Mo10Si5P in C2 was studied in DFT (LDA), where its electronic density of states near the Fermi level (within about 0.4 eV) equals 0.716 states/eV per atom.
Sn-site Re in L12 Pt3Sn (1 of 8 replaced) was studied in hybrid DFT (HSE06), where its electronic density of states near the Fermi level (within about 0.4 eV) equals 0.270 states/eV per atom, its spin polarization ratio near the Fermi energy equals 11.29 % and its max. atomic spin moment m_s equals 1.877 μ_B.
Within DFT-PBEsol, Zn substituting for Cr (Zn_Cr) (site 1 of 2) in Cr2VScO6 in R3 (1 of 8 replaced) is found to have an electronic density of states near the Fermi level (within about 0.4 eV) of 0.379 states/eV per atom, a spin polarization ratio near the Fermi energy of -83.80 %, a M_tot per cell of 14 μ_B and a max. atomic spin moment m_s of 2.337 μ_B.
GaCeO3 in R-3c was studied in PBEsol+SOC, where its electronic density of states near the Fermi level (within about 0.4 eV) equals 1.365 states/eV per atom, its max. atomic spin moment m_s equals 0.905 μ_B and its maximum absolute local orbital moment equals 1.156 μ_B.
Within AM05, a neutral Zn self-interstitial (Zn_i) in Zn5PtLa6 in C2/m (36 atoms/cell) is found to have an electronic density of states near the Fermi level (within about 0.4 eV) of 0.848 states/eV per atom.
Within HSE12s, the neutral N interstitial (N_i) in Al6MoTi in P4/mmm (32 atoms/cell) is found to have an electronic density of states near the Fermi level (within about 0.4 eV) of 0.173 states/eV per atom.
Y4CSeS in Imma was studied in SCAN, where its electronic density of states near the Fermi level (within about 0.4 eV) equals 0.498 states/eV per atom.
NiIrSi in F-43m was studied in hybrid DFT (HSE06), where its electronic density of states near the Fermi level (within about 0.4 eV) equals 0.306 states/eV per atom.
InAsSnS in R3m was studied in DFT-PBEsol, where its electronic density of states near the Fermi level (within about 0.4 eV) equals 0.138 states/eV per atom.
Hf substituting for Sc in ScCu6Si2 in P4/mmm (1 in 4) was studied in r²SCAN+SOC, where its electronic density of states near the Fermi level (within about 0.4 eV) equals 0.323 states/eV per atom.
Within OFR2, a neutral Se antisite on the Ag site (Se_Ag) in Sn2AgTeSe3 in R-3m (28 atoms/cell) is found to have an electronic density of states near the Fermi level (within about 0.4 eV) of 0.364 states/eV per atom.
PbHgCu2S3Se in Cm was studied in DFT-PBEsol, where its electronic density of states near the Fermi level (within about 0.4 eV) equals 0.373 states/eV per atom.
WMoU2N8 in I4/mmm was studied in OFR2, where its electronic density of states near the Fermi level (within about 0.4 eV) equals 0.507 states/eV per atom.
Mo5Cr4 in I4/mmm was studied in optB86b-vdW, where its electronic density of states near the Fermi level (within about 0.4 eV) equals 0.829 states/eV per atom.
Within WC, NbHf4TiC6 in P3m1 is found to have an electronic density of states near the Fermi level (within about 0.4 eV) of 0.210 states/eV per atom.
The neutral Cu vacancy (V_Cu) in CuIr3 in P4/mmm (32 atoms/cell) was studied in mBEEF, where its electronic density of states near the Fermi level (within about 0.4 eV) equals 0.826 states/eV per atom.
A neutral H vacancy in CaMnAsH in P4/nmm (32-atom cell) was studied in DFT (r2SCAN), where its electronic density of states near the Fermi level (within about 0.4 eV) equals 0.372 states/eV per atom, its spin polarization ratio near the Fermi energy equals -23.56 %, its M_tot per cell equals 35.17 μ_B and its max. atomic spin moment m_s equals 4.208 μ_B.
Within r²SCAN+SOC, Nb2Zr2CN in P4mm is found to have an electronic density of states near the Fermi level (within about 0.4 eV) of 0.658 states/eV per atom.
Within rMS-RPBEl, Hf substituting for Ti (next to 2 As, 3 Ga and 10 Ti) in Ti10Ga3As3 in P-62m (1 in 20) is found to have an electronic density of states near the Fermi level (within about 0.4 eV) of 0.696 states/eV per atom.
Within DFT (r2SCAN), ScPd3Au3 in R-3 is found to have an electronic density of states near the Fermi level (within about 0.4 eV) of 0.447 states/eV per atom.
Within DFT-PBEsol, In substituting for Sn (In_Sn) in SnTe3 in P4/mmm (1 of 8 replaced) is found to have an electronic density of states near the Fermi level (within about 0.4 eV) of 0.501 states/eV per atom.
Within DFT (LDA), AlMo3W2N6 in P3m1 is found to have an electronic density of states near the Fermi level (within about 0.4 eV) of 0.580 states/eV per atom.
Within optB88-vdW, Hf substituting for Ca (Hf_Ca) (next to 3 Ba, 1 Ca and 4 Sr) in Ca3Sr2Ba2 in R-3m (1 of 12 replaced) is found to have an electronic density of states near the Fermi level (within about 0.4 eV) of 1.424 states/eV per atom.
Zn3Ni2V in P4/mmm was studied in PBEsol+SOC, where its electronic density of states near the Fermi level (within about 0.4 eV) equals 0.634 states/eV per atom.